TiSi₂(001) (Strukturbericht C54, clean surface), surface Si atom (bonded to 2 Si and 3 Ti, and to O of the adsorbate; level with the adsorbate-free surface's top heavy atom) beside intact adsorbed acetone, adsorption density 0.64 nm⁻²
functional: PBEsol ΔSCF on r2SCAN+rVV10 geometries
remark: its lab check passed, but had no case like this; the thin slab distorts; the surface is metastable, as it has a lower form
binding energy E_b of the silicon 2p3/2 level with respect to the Fermi energy after calibration to one experimental line: 99.93 eV
binding energy offset of the silicon 2p3/2 photoemission peak from the substrate's own peak: 0.77 eV

4-atom Ni cluster on the bare (001) surface of tetragonal, β-Mo₂N-type W₂N, no chemical reaction with the support
functional: r2SCAN+rVV10
remark: this method missed its lab check; rests on an intact structure that is metastable against reacting with the surface; the slab's magnetism may be an artefact; the surface is metastable, as it has a lower form
energy of the heaped or upright form less the flat-lying form: 1.69 eV

clean cobalt (0001) surface, reaction CoCp2 → Co(C5H5)* + C5H5* (CoCp2 = bis(cyclopentadienyl)cobalt) at a full inhibitor layer of (dimethylamino)trimethylsilane (bound by SiMe3(NMe2) → SiC5H14N* + ½ H2; 2.0 per nm²), less one molecule per cell,, 1.47 nm² periodic slab model
functional: r2SCAN+rVV10
remark: not checked against measurements; the inhibitors move aside, over an unknown barrier
E(adsorbed products) − E(separated reactants): -2.22 eV

HCOOH adsorbed on amorphous Si₃N₄ with 4.3 NH₂ and 4.3 NH per nm², molecular adsorption, coverage 0.86 nm⁻²
functional: r2SCAN+rVV10
remark: one small patch, and a learned potential made the glass; the surface is metastable, as it has a lower form
min. d(H···N), H-bond with the adsorbed molecule's O-H as the donor: 1.51 Å
largest Δr(O–H) upon adsorption: 0.094 Å
largest Δr(C–O) upon adsorption: -0.038 Å
largest Δr(C–H) upon adsorption: 0.011 Å

gas-phase reaction HfCp2Cl2 + SiF(OH)(OSiH3)2 → Hf(OSiF(OSiH3)2)Cp2Cl + HCl, second reactant: a molecular model of a silanol beside a fluoride; surface modeled: silica
functional: transition-state theory with Eckart tunneling on ωB97M-V//ωB97X-D3(BJ)
remark: not checked against measurements; overstated, as the saddle lies below the reactants
log10 P_rxn (per collision, T = 100 °C, high-pressure limit): -8.3
log10 P_rxn (per collision, T = 200 °C, high-pressure limit): -8.4
log10 P_rxn (per collision, T = 300 °C, high-pressure limit): -8.4
log10 P_rxn (per collision, T = 400 °C, high-pressure limit): -8.4

the gas-phase reaction SiH3(NSi2H6) + HF → SiH3F + disilazane, NSi2H6: disilylamido
functional: PBE0-D3(BJ)
imaginary frequency of the transition state (absolute value): 640 1/cm
length of the F-H bond being cleaved at the first-order saddle point: 1.270 Å
length of the Si-N bond being cleaved at the first-order saddle point: 1.873 Å
d_TS(N-H), forming bond: 1.168 Å
d_TS(Si-F), forming bond: 2.083 Å

polar orthorhombic (Pca21) Hf₀.₅Zr₀.₅O₂ with Sr on 6.25% of the cation sites and compensating vacancies on 3.12% of the O sites, fully relaxed, one Hf₁₅Zr₁₅Sr₂O₆₂ special quasirandom structure (SQS), single-domain, x_1 along the long axis and x_3 along P, with P referenced to fluorite
functional: HSE06 hybrid DFT
remark: not checked against measurements
piezoelectric stress constant e33: -1.22 C/m2
piezoelectric stress constant e31: -1.48 C/m2
piezoelectric stress constant e32: -1.76 C/m2
piezoelectric stress constant e15: -0.45 C/m2
piezoelectric stress constant e24: 0.44 C/m2

gas-phase dissociative ionization e⁻ + ZrMeCl → ZrCl⁺ + CH3 + 2 e⁻
functional: r2SCAN-D4//ωB97X-D3(BJ)
remark: not checked against measurements; a ground state's spin is unsure
thermochemical onset at 0 K: 9.56 eV

CH₃C(C)CH₂ on Al/Co-terminated CoAl(110)
functional: rev-vdW-DF2
smallest bond length between C of the adsorbate and Co of the surface: 1.77 Å
smallest bond length between C of the adsorbate and Al of the surface: 2.35 Å
longest carbon-carbon bond length in the adsorbate: 1.51 Å
C–H bond length in the adsorbate: 1.10 Å

Si(100)-(2×1) with a monolayer of hydrogen (one H on every dimerized Si), reaction Si-H* + AlMe2Cl → Si-AlMeCl* + CH4 (ligand exchange on a hydrogen-ended surface), computational cell spanning 1.18 nm^2
functional: r2SCAN+rVV10
remark: its k-points omit Γ, so the gap may be too wide
slab HOMO energy vs. vacuum before reaction: -5.25 eV
lowest unoccupied eigenvalue of the slab prior to the step (E_vac = 0): -3.56 eV
energy of the slab's highest occupied state with respect to vacuum after reaction and desorption of any gaseous byproduct: -5.19 eV

R3m InGaZnO₄ with 2.78% of the O atoms replaced by F (1.4×10²¹ cm⁻³), crystal with Ga and Zn in separate layers, periodic array of neutral dopants, site beside 1 Ga and 3 Zn, at the undoped r2SCAN lattice, site symmetry m, no spin-orbit coupling
functional: LAK on r2SCAN geometries
remark: the same calculation in HSE06 missed its lab check; another form is close in energy, and other methods may prefer it
computed ΔE_g (undoped host, same electron density, jellium background): 0.017 eV
optical gap widening in a charged cell of the undoped host with as many extra electrons and a uniform positive background: 1.343 eV
Drude effective mass of the pure host with as many conduction electrons on a homogeneous positive background: 0.465 m₀
Drude plasma frequency of the pristine host with the same electron concentration and a uniform compensating background: 2.01 eV

GeO₂ in the amorphous state, reaction Ge-O + HF → Ge-F + H-O of one molecule with one Ge-O bond, at one 1.76 Å bond picked as typical, with the attacked Ge bonded to O at 1.75, O at 1.76, O at 1.77 and O at 1.77 Å, and the leaving O to 2 Ge at an angle of 126° to the bond, in the product
functional: r2SCAN+rVV10
remark: a learned potential made the glass; the attacked bond doesn't fully break
leaving-group distance d(Ge–O_lg) at the attacked Ge: 2.12 Å
Ge–F_mol distance at the attacked Ge: 1.77 Å
distance between the F of the molecule and the transferred H: 2.56 Å
distance d(O–H) between the leaving and transferred atoms: 1.00 Å

monoclinic Hf₀.₅Zr₀.₅O₂, space group P21/c, with Si substituted on 6.25% of the cation sublattice, epitaxial constraint: polar phase (001), biaxial strain -3%, orientation of lowest energy for this phase, 1 SQS, Hf₁₅Zr₁₅Si₂O₆₄
functional: DFT (PBEsol)
remark: not checked against measurements; the monoclinic phase is strongly distorted
smallest of the three pseudocubic lattice parameters: 4.867 Å
intermediate pseudocubic lattice parameter: 5.124 Å
longest pseudocubic lattice constant: 5.434 Å

polar orthorhombic (Pca21) HfO₂ with Gd on 12.5% of the cation sites and compensating vacancies on 3.12% of the O sites, (001)-oriented film at -2% biaxial strain, single Hf₂₈Gd₄O₆₂ special quasirandom structure
functional: r2SCAN meta-GGA
remark: not checked against measurements
a lattice parameter: 5.168 Å
b: 4.976 Å
unit-cell edge c: 5.202 Å

monoclinic zirconium(IV) oxide, Inᵢ migration, path: the lowest for long-range travel within one plane, charge +3
functional: DFT (PBEsol)
remark: a rival form or path lies close; not checked against measurements
migration volume ΔV_m = ∂E_m/∂P: 10.9 Å^3
strain derivative of the migration barrier for biaxial strain in the (001) plane (tensile positive): -57 meV/%
strain sensitivity of the diffusion (migration) barrier, ∂E_m/∂ε, uniaxial stress along [100], tension positive: -53 meV/%

gas-phase reaction GaH2(NEt2) → GaH3 + EtN=CHMe
functional: PBE0-D3(BJ)
remark: not checked against measurements
ΔH‡ (298 K), one step: 134.6 kJ/mol
S_TS − S_reactants at 298 K and 1 bar, single step: -8 J/(mol K)

the gas-phase dissociative ionization e⁻ + SiHFCl → SiHF⁺ + Cl + 2 e⁻
functional: PBE0-D3(BJ)//ωB97X-D3(BJ)
remark: not checked against measurements
thermochemical onset at 0 K: 12.89 eV

wurtzite ZnO, (0001) film at +3% biaxial strain, single domain
functional: DFT-LDA
remark: not checked against measurements
piezoelectric stress constant e33: 1.79 C/m2
piezoelectric stress constant e31: -0.43 C/m2
piezoelectric stress constant e15: -0.42 C/m2
piezoelectric modulus e31,f of a laterally clamped film: -1.56 C/m2

gas-phase dissociation GeMeI2⁻ → GeMeI + I⁻
functional: ωB97M-V//ωB97X-D3(BJ)
remark: not checked against measurements
ΔE of dissociation at 0 K: 1.55 eV

Ru(acac)2 adsorbed on Ru/Si-terminated CsCl-type RuSi(110), acac: acetylacetonate
functional: rev-vdW-DF2
net Bader charge of the adsorbate: -0.38 e
ΔΦ upon adsorption (1 adsorbate per 1.7 nm²): -1.19 eV
top harmonic vibrational frequency of the adsorbed species: 3061 1/cm

a-InGaO (In:Ga = 1:5), Ga atom (bonded to 4 O; 3.49 Å from the defect) at interstitial H (charge -1; as H on metal; nearest metals Ga at 1.7 Å, In at 2.0 Å, Ga at 3.1 Å, Ga at 3.2 Å and Ga at 3.2 Å)
functional: LAK on r2SCAN geometries
remark: such values missed their lab check; a learned potential made the glass; usually not the lowest form at this charge; includes a lasting rearrangement of the glass
gallium-71 quadrupolar coupling C_Q: 27.9 MHz

amorphous HfO2 with 6.7 OH per nm², reaction [C5H7O2]* + Hf(OtBu)4 → OtBu* + [C5H7O2]Hf(OtBu)3* (Hf(OtBu)4 = tetrakis(tert-butoxo)hafnium) at a full inhibitor layer of acetylacetone (enol) (bound by Hacac + OH* → C5H7O2* + H2O; 3.3 per nm²), 1.19 nm² cell
functional: optB88-vdW//r2SCAN+rVV10
remark: not checked against measurements; a higher saddle may lie on the way; an unconfirmed saddle; crowded by its periodic images; one patch of a glass that a learned potential made
E_a from the adsorbed state: 3.56 eV

non-crystalline In–Ga–Zn oxide with [In]:[Ga]:[Zn] = 5:1:3, O atom (bonded to 3 In and 1 Zn; to 3 In without the defect; 3.63 Å from the defect) at an O vacancy holding one H (charge +1; as H on metal; the missing O was bonded to 3 In and 1 Zn; nearest metals Zn at 1.6 Å, In at 2.1 Å, In at 2.6 Å, Zn at 3.0 Å and In at 3.0 Å)
functional: r2SCAN meta-GGA
remark: such values missed their lab check; a learned potential made the glass
¹⁷O quadrupole coupling constant (C_Q): 3.39 MHz
electric field gradient asymmetry parameter: 0.69

Be-doped zinc-blende Zn₀.₆₇Mg₀.₃₃O (16.7% of cations replaced), cell and ions relaxed to zero stress, single Zn₂₄Mg₁₆Be₈O₄₈ SQS cell
functional: r2SCAN+rVV10
effective coordination of Zn atoms: 4.0
average length of bonds to Zn: 1.962 Å
effective coordination of Mg atoms: 4.0
average length of bonds to Mg: 1.955 Å
effective coordination of Be atoms: 3.9
average length of bonds to Be: 1.697 Å

AlN, layered hexagonal, buckling suppressed by constraint, Lu dopant on 33.3% of cation sites, lattice-matched in plane to wurtzite (0001), biaxially strained by 0%, one SQS supercell (Al₃₂Lu₁₆N₄₈)
functional: r2SCAN meta-GGA
remark: not checked against measurements
a lattice parameter: 3.316 Å
unit-cell edge c: 4.728 Å

an isolated pair of neutral Cu and Ir atoms, lowest electronic state found, head-on collision, by centre-of-mass energy
functional: scalar-relativistic PBE0
remark: not checked against measurements
minimum interatomic separation R_min in a collision at 300 eV: 0.870 Å
minimum interatomic separation R_min in a collision at 1000 eV: 0.655 Å
minimum interatomic separation R_min in a collision at 3000 eV: 0.4822 Å

P21/c monoclinic HfO₂ with cation-site La (3.12%) and anion-site F (1.56%), cell and ions relaxed to zero stress, single Hf₃₁LaO₆₃F SQS cell
functional: r2SCAN+rVV10
monoclinic β angle: 99.0 °
V per cation: 34.64 Å^3

Ga₂O₃ in the amorphous state, Ga atom (neighbours O at 1.85, 1.85, 1.92, 1.93 and 2.14 Å; nearest metal Ga at 2.93 Å; 4.98 Å from the defect) at an O vacancy holding one H (charge 0; as H on metal; the missing O was bonded to 3 Ga; nearest metals Ga at 1.7 Å, Ga at 1.8 Å, Ga at 1.9 Å, Ga at 3.3 Å and Ga at 3.3 Å)
functional: LAK on r2SCAN geometries
remark: not checked against measurements; a learned potential made the glass; the isotropic part lacks core polarization; this form is never the stable one in HSE06
isotropic component of the ⁶⁹Ga hyperfine coupling tensor: 60.2 MHz
smallest-magnitude principal value of the ⁶⁹Ga hyperfine tensor: 58.3 MHz
gallium-69 principal hyperfine parameter A of intermediate magnitude: 58.5 MHz
⁶⁹Ga hyperfine tensor eigenvalue of greatest magnitude: 63.9 MHz

wurtzite Al₀.₆₇Sc₀.₃₃N(0001) film sandwiched between Ti-terminated TiN(111) electrodes under short-circuit conditions, 8 cation planes thick, ordered alloy with zigzag chains of the rarer cation, at -1% biaxial strain, rock-salt TiN strained to fit the film, abrupt single-domain model
functional: PBEsol on r2SCAN+rVV10 geometries
remark: not checked against measurements; the electrode is strained by up to 6.5%
out-of-plane electric field in the film (negative when opposite to the polarization): 5.7 MV/cm

the reaction CH3C(CH)(CH3)NH2* + O* → CH3C(C)(CH3)NH2* + OH* on Mo(110)
functional: optB88-vdW//rev-vdW-DF2
remark: not checked against measurements
ΔE_rxn (species adsorbed separately): 0.61 eV

gas-phase reaction Ru(acac)2(CO)2 → Ru(acac)(CO)2 + acac, acac: acetylacetonato
functional: ωB97M-V//PBE0-D3(BJ)
remark: not checked against measurements
bond strength as the dissociation enthalpy at T = 298 K: 309.4 kJ/mol
G(products) − G(reactants) at 298 K and 1 bar: 241 kJ/mol
G(products) − G(reactants) at 500 K and 1 bar: 193 kJ/mol
G(products) − G(reactants) at 700 K and 1 bar: 145 kJ/mol

In₂O₃ in the amorphous state, O atom (bonded to 3 In; 3.35 Å from the defect) at an O vacancy (charge +2; the missing O was bonded to 3 In; nearest metals In at 2.2 Å, In at 2.6 Å, In at 2.7 Å, In at 3.4 Å and In at 3.7 Å)
functional: LAK on r2SCAN geometries
remark: such values missed their lab check; a learned potential made the glass; includes a lasting rearrangement of the glass
¹⁷O quadrupole coupling constant (C_Q): 4.33 MHz